Simulation summary

## rhombohedral SrCaNI (R3m)
r2SCAN meta-GGA results
CBM effective mass: 0.53 m0

## rhombohedral RbTlSe (R3m)
DFT (PBEsol) results
CBM effective mass: 0.56 m0

## tetragonal SrBe2PAs (I4mm)
r2SCAN meta-GGA results
CBM effective mass: 0.57 m0

## tetragonal CdHfN2 (I-42d)
HSE06 hybrid DFT results
CBM effective mass: 0.46 m0

## rhombohedral Cd2Mg2ZnSe5 (R3m)
DFT (PBEsol) results
CBM effective mass: 0.11 m0

## rhombohedral Al2B4N5As (R3)
r2SCAN meta-GGA results
CBM effective mass: 1.09 m0

## tetragonal AuBiOSe (P4/nmm)
SCAN results
remark: doubtful: the gap is so narrow that the bands may be inverted
CBM effective mass: 0.20 m0

## tetragonal Al2CO (P-4m2)
r2SCAN meta-GGA results
CBM effective mass: 0.28 m0

## trigonal GaGeO3 (P-31m)
r2SCAN meta-GGA results
CBM effective mass: 0.29 m0

## tetragonal AgHg2GaS4 (I-42m)
HSE06 hybrid DFT results
CBM effective mass: 0.12 m0

## tetragonal RbKCd2Cl4Br2 (I4/mmm)
AM05 results
CBM effective mass: 0.21 m0

## orthorhombic Mg2HgZnTe4 (Pmm2)
N12 results
CBM effective mass: 0.10 m0

## orthorhombic CaAu2GeS4 (I222)
TASK results
CBM effective mass: 0.39 m0

## NaAgTe (P4/nmm)
DFT (PBEsol) results
CBM effective mass: 0.07 m0

## In2CS (I-42d)
DFT-LDA results
CBM effective mass: 0.09 m0

## rhombohedral ScAs3Se2Te4 (R3m)
BEEF-vdW results
CBM effective mass: 0.10 m0

## rhombohedral Cs3SbTe3 (R3m)
MGGAC results
CBM effective mass: 0.48 m0

## orthorhombic Rb3I2Cl (Cmcm)
r2SCAN meta-GGA results
CBM effective mass: 0.38 m0

## rhombohedral Ag2PbSe2O8 (R-3m)
DFT (PBEsol) results
CBM effective mass: 0.48 m0

## Mg3AlGaS6 (R3m)
OFR2 results
CBM effective mass: 0.38 m0

## tetragonal HfTiN2O (I4mm)
WC results
remark: doubtful
CBM effective mass: 0.30 m0

## rhombohedral PbSc2S4 (R-3m)
r2SCAN+rVV10+SOC results
CBM effective mass: 2.03 m0

## CaAg2SiS4 (I222)
optB88-vdW results
CBM effective mass: 0.25 m0

## In2GaN3 (P-3m1)
GLLB-SC results
CBM effective mass: 0.11 m0

## orthorhombic KAg2Cl3 (Immm)
DFT (PBEsol) results
CBM effective mass: 0.35 m0

## trigonal ScInAlN3 (P3m1)
DFT-LDA results
CBM effective mass: 0.51 m0

## monoclinic CaAlInO4 (P21/m)
rMS-RPBEl results
CBM effective mass: 0.35 m0

## tetragonal BaAl2Se4 (I422)
TASK results
CBM effective mass: 0.43 m0

## rhombohedral Pb3Zn2S5 (R3m)
r2SCAN+rVV10 results
CBM effective mass: 0.45 m0

## tetragonal CdHgZn2Te4 (P-42m)
r2SCAN+D3(BJ)+SOC results
CBM effective mass: 0.07 m0

## BaBi2O6 (P-31m)
r2SCAN+D3(BJ) results
CBM effective mass: 0.46 m0

## In2AlAs2Sb (Imm2)
r2SCAN+D4 results
CBM effective mass: 0.04 m0